compound; symmetry; case; method; remark; result
HfZrO4; Pc; Rh on Hf's site, net spin 1 μB at charge -2 and 0 μB at charge -3, in a metastable form at charge -2; r²SCAN; "the host also self-traps holes; such barriers missed their lab check, and real ones can be far lower"; Marcus barrier for hole capture in charge state -3 0.65 eV
cubic Y2O3; Ia-3; O_i, μ_tot(q = 0) = 0 μB, μ_tot(q = -1) = 1 μB, q = 0 in a metastable atomic configuration; HSE06; "a lower electronic state was found; one charge is never the lowest (negative U); one vibration describes it poorly; from an extrapolated curve; such barriers missed their lab check, and real ones can be far lower"; Marcus activation energy for electron capture by the defect in charge state 0 0.01 eV
GaN; -; O_N–V_N, μ_tot(q = +2) = 0 μB, μ_tot(q = +1) = 1 μB, q = +2 in a metastable atomic configuration; DD-r²SCAN; "the pair isn't bound at some charges; such barriers missed their lab check, and real ones can be far lower"; "Marcus activation energy for electron capture by the defect in charge state +2 0.02 eV; classical hole capture barrier at charge +1 from the configuration coordinate diagram 1.24 eV; Marcus barrier for hole capture in charge state +1 1.13 eV"
Si; -; Au_Si–Mn_i, net spin moment: 3 μB for charge +1, 4 μB for charge 0; HISS; "may be a broken-symmetry spin state; such barriers missed their lab check, and real ones can be far lower"; "Marcus activation energy for electron capture by the defect in charge state +1 1.14 eV; Marcus barrier for hole capture in charge state 0 0.56 eV"
rutile (TiO2); -; Pt_Ti, net spin moment: 1 μB for charge +1, 0 μB for charge 0; HISS; "the carrier changes its orbital on the way; depends on the cell's size; the host also self-traps holes; such barriers missed their lab check, and real ones can be far lower"; Marcus barrier for hole capture in charge state 0 0.00 eV
alpha-quartz SiO2; -; F_O–V_O, μ_tot(q = +3) = 0 μB, μ_tot(q = +2) = 1 μB, q = +2 in a metastable atomic configuration; r²SCAN; "one charge is never the lowest (negative U); the pair isn't bound at some charges; an unsure charge correction; one vibration describes it poorly; from an extrapolated curve; such barriers missed their lab check, and real ones can be far lower"; "Marcus activation energy for electron capture by the defect in charge state +3 0.19 eV; Marcus barrier for hole capture in charge state +2 0.04 eV"
sinoite (Si2N2O); -; Fe_Si, net spin moment: 4 μB for charge 0, 5 μB for charge -1; HSE06; such barriers missed their lab check, and real ones can be far lower; Marcus barrier for hole capture in charge state -1 0.03 eV
o-HfO2; Pca2_1; C_O, O site surrounded by 4 Hf atoms averaging 2.18 Å away, m_tot(q = +2) = 0 μB, m_tot(q = +1) = 1 μB, q = +2 not in its ground-state configuration; HISS; such barriers missed their lab check, and real ones can be far lower; "Marcus activation energy for electron capture by the defect in charge state +2 0.81 eV; classical hole capture barrier at charge +1 from the configuration coordinate diagram 0.60 eV; Marcus barrier for hole capture in charge state +1 0.45 eV"
monoclinic InGaZnO4; P2/m; Al_Ga–Li_Zn, ordered cations, spin moment of 2 μB in the +1 charge state and 1 μB in the 0 charge state; HISS; "the pair isn't bound at some charges; the carrier changes its orbital on the way; such barriers missed their lab check, and real ones can be far lower"; "Marcus activation energy for electron capture by the defect in charge state +1 0.80 eV; Marcus barrier for hole capture in charge state 0 0.05 eV"
GaAs; -; Be_Ga–V_As, μ_tot(q = 0) = 0 μB, μ_tot(q = -1) = 1 μB, q = 0 in a metastable atomic configuration; r²SCAN; "one charge is never the lowest (negative U); other motions may carry the capture; one vibration describes it poorly; such barriers missed their lab check, and real ones can be far lower"; Marcus barrier for hole capture in charge state -1 0.11 eV
monoclinic ZrO2; -; As_Zr, net spin moment: 1 μB for charge -2, 0 μB for charge -3; r²SCAN; "one charge is never the lowest (negative U); the same atoms are lower as another defect; from an extrapolated curve; such barriers missed their lab check, and real ones can be far lower"; Marcus activation energy for electron capture by the defect in charge state -2 0.19 eV
4H-SiC; P6_3mc; F_C–F_i, quasi-cubic C site, spin moment 0 μB in charge state +2 and 1 μB in charge state +1; HSE06; such barriers missed their lab check, and real ones can be far lower; Marcus activation energy for electron capture by the defect in charge state +2 0.70 eV
cubic ZnS; -; V_Zn, net spin moment: 0 μB for charge 0, 1 μB for charge -1; HISS; "one charge is never the lowest (negative U); one vibration describes it poorly; from an extrapolated curve; such barriers missed their lab check, and real ones can be far lower"; "Marcus activation energy for electron capture by the defect in charge state 0 0.01 eV; classical hole capture barrier at charge -1 from the configuration coordinate diagram 0.54 eV; Marcus barrier for hole capture in charge state -1 0.13 eV"
AlN; -; Ta_Al, net spin moment: 0 μB for charge +2, 1 μB for charge +1; DD-r²SCAN; such barriers missed their lab check, and real ones can be far lower; "Marcus activation energy for electron capture by the defect in charge state +2 1.11 eV; Marcus barrier for hole capture in charge state +1 2.43 eV"
ZnO; -; P_O, net spin moment: 1 μB for charge +4, 0 μB for charge +3; r²SCAN; "it has rearranged away from the named sites; one charge is never the lowest (negative U); the same atoms are lower as another defect; an unsure charge correction; one vibration describes it poorly; one charge would lose its carrier to a band; such barriers missed their lab check, and real ones can be far lower"; "Marcus activation energy for electron capture by the defect in charge state +4 0.05 eV; classical hole capture barrier at charge +3 from the configuration coordinate diagram 0.36 eV; Marcus barrier for hole capture in charge state +3 0.27 eV"
bixbyite In2O3; Ia-3; Mo_In–V_In, In sites with 6 O ligands, mean bond length 2.19 Å, and 6 O ligands, mean bond length 2.19 Å, net spin moment 0 μB when the charge is +2 and 1 μB when it is +1, metastable geometry at charge +1; HSE06; "one charge is never the lowest (negative U); from an extrapolated curve; such barriers missed their lab check, and real ones can be far lower"; Marcus activation energy for electron capture by the defect in charge state +2 0.06 eV
cubic C; Fd-3m; Ge_C–Mg_C, net spin moment: 1 μB for charge +1, 0 μB for charge 0; HSE06; "it has rearranged away from the named sites; such barriers missed their lab check, and real ones can be far lower"; Marcus barrier for hole capture in charge state 0 0.17 eV
cubic BAs; -; Ni_B, net spin moment: 3 μB for charge 0, 2 μB for charge -1; r²SCAN; "the carrier changes its orbital on the way; such barriers missed their lab check, and real ones can be far lower"; "Marcus activation energy for electron capture by the defect in charge state 0 0.77 eV; Marcus barrier for hole capture in charge state -1 0.28 eV"
CdTe; -; Ta_Cd, net spin moment: 0 μB for charge +3, 1 μB for charge +2; r²SCAN; such barriers missed their lab check, and real ones can be far lower; "Marcus activation energy for electron capture by the defect in charge state +3 0.80 eV; classical hole capture barrier at charge +2 from the configuration coordinate diagram 0.03 eV; Marcus barrier for hole capture in charge state +2 0.03 eV"
β-Ga2O3; C2/m; Na on Ga's site, on the Ga site with 6 O neighbours at a mean 2.00 Å, net spin 1 μB at charge -1 and 0 μB at charge -2; DD-r²SCAN; "the host also self-traps holes; such barriers missed their lab check, and real ones can be far lower"; Marcus barrier for hole capture in charge state -2 0.15 eV
MgO; -; Nb_Mg, net spin moment: 1 μB for charge +2, 2 μB for charge +1; r²SCAN; "the carrier changes its orbital on the way; such barriers missed their lab check, and real ones can be far lower"; "Marcus activation energy for electron capture by the defect in charge state +2 0.51 eV; Marcus barrier for hole capture in charge state +1 0.56 eV"